First-principles data

Within ωB97M-V/SMD//B3LYP-D4 with no outer waters, [Fe(C2H5O7P2)(H2O)4]- (solvent: water) (octahedral, quintet, ligand bound by 2 phosphoryl O, protonated at alcohol O and phosphoryl O; ligand, in any protonation state: 1-hydroxyethane-1,1-diphosphonate) is found to have a q_IAO(Fe) of 1.41 e, an intrinsic atomic orbital (IAO) charge of the 1-hydroxyethane-1,1-diphosphonate ligand of -2.54 e, an average H2O ligand charge (IAO) of 0.03 e, a partial charge on the most positive H atom from intrinsic atomic orbital analysis of 0.433 e and a spin population at the Fe center of 3.78.